DFT results

## Cr8ZrMo7F48 [R-3]
r2SCAN+U results
remark: the magnetic order is undecided
net moment: 0.1 μB/atom

## TlTaSe3 (thallium tantalum selenide) [Pnma]
r2SCAN+rVV10 results
net moment: 0.0 μB/atom

## Nb2Si (niobium silicide) [I4/mcm]
DFT-PBEsol results
net moment: 0.0 μB/atom

## RbYI4 (rubidium yttrium iodide) [C2/c]
r2SCAN+rVV10 results
net moment: 0.0 μB/atom